Calculated properties

Within r2SCAN+rVV10 with HSE06 band edges, an antimony-for-tin substitution in Ag2SnTeS2 (Imm2) is found to have a unpaired electrons (charge +1) of 0.00, a unpaired electrons (charge 0) of 1 and a unpaired electrons (charge -1) of 0.00.

Gd2BiO2 (I4/mmm) was studied in DFT (r2SCAN), where its volume equals 20.8 Å³ per atom.

A (100)-oriented surface of CrTe3 (P21/c) (Te-terminated, with 2 Te beneath) was studied in r2SCAN+rVV10, where its cleavage energy equals 21.2 meV/Å² and its tensile surface stress averaged over directions equals 0.1 N/m.

A (001)-oriented surface of FeSbTe (P21/c) (SbTe-terminated, with 2 Fe beneath) was studied in DFT (r2SCAN), where its work function equals 4.67 eV.

Tm on Ca's site in CaSc2TiO6 (R3) (in the growth that favours it most) was studied in r2SCAN with HSE06 band edges (remark: further charges may be stable), where its formation energy with Fermi level in mid gap equals -1.33 eV.

AuAsTe (P-1) was studied in r2SCAN+rVV10, where its exfoliation energy equals 30.5 meV/Å², its exfoliation energy equals 134 meV/atom, its layer states at Fermi level equals 0.32 per eV per atom, its layer work function equals 4.20 eV and its layer thickness between outermost nuclei equals 4.01 Å.

A silicon-for-arsenic substitution in CaHAsO4·H2O (Pbcn) was studied in r2SCAN+rVV10 with HSE06 band edges (remark: further charges may be stable), where its unpaired electrons (charge 0) equals 1 and its unpaired electrons (charge -1) equals 0.00.

A (10-11)-oriented surface of Sc2RuZn3 (R-3m) (Sc-terminated, with Zn beneath and, on the other side, RuZn2-terminated, with Sc beneath) was studied in DFT (r2SCAN), where its mean surface energy equals 1.59 J/m² and its mean tensile surface stress averaged over directions equals 0.8 N/m.

Within r2SCAN+rVV10, AgZn2AlTe4 (I-42m) is found to have a formation energy of -0.46 eV per atom.

A (101)-oriented surface of Ca2Pt2Cd (Immm) (terminated by a half layer of Cd, with Ca beneath) was studied in DFT (r2SCAN), where its outer atoms move out from slab middle (Cd) equals -0.06 Å.

Within PBE0, the aluminum–vacancy complex (Al_Ga–Vac_In) in InGaZnO4 (P2/m) (alloy with ordered site occupancy) (remark: the host may rearrange around Al_Ga–v_In(0); Al_Ga–v_In can rearrange into a lower defect; the host may rearrange around v_In(0)) is found to have a binding energy (positive if they attract) (Al_Ga(0) + v_In(0) → Al_Ga–v_In(0)) of 0.05 eV.

A (0001)-oriented surface of KScMo2O8 (P-3m1) (terminated by a half layer of KO2, with Mo beneath, from the bulk band edges) was studied in hybrid DFT (HSE06), where its ionization energy equals 7.77 eV.